First-principles data

- YGaTeO6 [#163]: r2SCAN average electron effective mass 0.51 m_e
- TeSe [#1]: r²SCAN+rVV10 shifted to the HSE06 gap long-wavelength refractive index 4.14, optical permittivity ε_opt 17.1, index of refraction at 589 nm 5.21, birefringence in the long-wavelength limit 0.852, birefringence (λ = 589 nm) 1.625, direct-transition absorption onset at α = 1 × 10⁴ cm⁻¹ 1.12 eV; vs measured: TeSe (phase not stated): refractive index = 2.8 (film, at 550 nm)